Simulation summary

1. the reaction CH3CH2OH* + F* → CH3CH2O* + HF* on Ru(0001) precovered with 11.8 F per nm², 1.02 nm² cell: rev-vdW-DF2 (remark: this method missed its lab check on clean surfaces' barriers) reaction barrier referenced to the separately adsorbed reactants 1.25 eV
2. tungsten interstitial in amorphous Si3N4, q = 0, ensemble mean over amorphous models, lowest-energy site in each: DFT (r2SCAN) (remark: not checked against measurements; a learned potential made the glass; the guest binds to a flaw of the glass in some cells; the glass settled further in some cells) solution energy relative to bulk W 3.25 eV, solution energy referenced to the isolated W atom -4.67 eV